DFT results

Task: estimate the LDA result for LiCa2AgCl6 in R3 (at 2 GPa).
Answer: volume per atom 21 Å³/atom

Q: What does PBEsol give for Y4PdPtAl2 in Pmm2?
A: The formation energy is -0.7 eV per atom.

Q: What does mTASK give for Cd6S2SeTe3 in Cm (+1% biaxial strain in the (001) plane)?
A: The directionally averaged hole effective mass (harmonic mean) is 0.355 m₀.

Q: What does HSE06 give for Na2SnCl4 in Cmmm?
A: The calculated direct gap Eg,dir is 4.051 eV and the directionally averaged hole effective mass (harmonic mean) is 1.822 m₀.

Task: estimate the PBEsol result for CoCu5 in P2/m (on the lattice of AlCu5).
Answer: DOS within ~0.2 eV of EF 0.691 states/eV per atom, spin polarization near the Fermi level -54.85 %, VRH shear modulus G 49.86 GPa, modulus of elasticity (Hill average) 132.6 GPa, highest spin moment of any atom 1.397 Bohr magnetons and ν (Hill average) 0.330

Q: What does HSE06 give for Zr2Ru3PdSi2Ge in Amm2?
A: The calculated energy band gap is 0.0 eV.

Task: estimate the SevenNet-l3i5 (machine-learned potential) result for LaRu2FeO6 in R3 (-1.2% biaxial strain in the (0001) plane).
Answer: E(ε) − E(0) 1.903 meV per atom and half-trace of the in-plane stress tensor (compression negative) -1.940 GPa

Task: estimate the LAK result for TiMoN in I4_1md (+2% uniaxial strain along [110], other dimensions held).
Answer: DOS within ~0.2 eV of EF 0.738 states/eV per atom

Task: estimate the PBEsol result for TbMn4Au in F-43m (remark: not the ground state).
Answer: magnetization M 2.2 μ_B/atom

Q: What does r²SCAN give for Pb2GeTe3 in Immm?
A: The calculated energy band gap is 0.7 eV.

Task: estimate the PET-MAD-S 1.6 (machine-learned potential) result for Rh4CuAl3 in R-3m (-0.5% uniaxial strain along [1-100]).
Answer: volume per atom 13 Å³/atom

Task: estimate the r²SCAN result for KHg2F5 in Immm.
Answer: volume per atom 15 Å³/atom

Task: estimate the PET-MAD-S 1.6+D3(BJ) (machine-learned potential) result for Zr2TiSn2Se10 in P3m1 (-2.4% uniaxial strain along [1-100], other dimensions held).
Answer: E(ε) − E(0) 5.127 meV per atom and tension-positive uniaxial stress -2.820 GPa

Task: estimate the LDA result for Hf3VTe8 in R-3m (remark: doubtful: it includes the strain energy of another functional's geometry).
Answer: formation energy -0.6 eV per atom

Q: What does r²SCAN give for Ti7NbS8 in P-6m2?
A: The DOS within ~0.4 eV of EF is 0.374 states/eV per atom.

Task: estimate the HSE06 result for Sn2As2Te5 in P-3m1 (remark: doubtful).
Answer: calculated direct gap Eg,dir 0.287 eV